Computed values

HSE03 run on PtS₂ (P-3m1), isolated sheet, 1 ML finished: computed lowest direct band-gap energy E_dir = 2.670 eV
DFT (PBEsol) run on CsNaH2O2 (Pm), neutral Na vacancy, 48-atom cell finished: net spin magnetization integrated over the cell = 1 μB, highest spin magnetic moment among all atomic sites = 0.201 μB